Computed values

r2SCAN meta-GGA predicts that the (100) face of monoclinic Ba2Bi2O5 (P21/m) has a γ_surf of 0.1 J/m². r2SCAN meta-GGA gives the (210) face of orthorhombic MgGaAl (Pnma) a γ_surf of 0.7 J/m². r2SCAN meta-GGA gives the (012) face of monoclinic Ta2NiGe (P21/m) (without spin polarization) a γ_surf of 2.0 J/m². GGA-PBEsol predicts that the (100) face of tetragonal Y2MgGe2 (P4/mbm) has a γ_surf of 1.3 J/m². r2SCAN meta-GGA gives the (100) surface of Ti4MoCo (Cmmm) a γ_surf of 2.0 J/m². r2SCAN meta-GGA predicts that the (210) face of HT-TiPtGe (Pnma) has a γ_surf of 1.5 J/m². r2SCAN meta-GGA predicts that the (001) surface of BaPdAs2 (Cmcm) has a γ_surf of 0.6 J/m². r2SCAN meta-GGA gives the (11-20) face of hexagonal Ta2Ni3Ge (P63/mmc) a γ_surf of 2.4 J/m².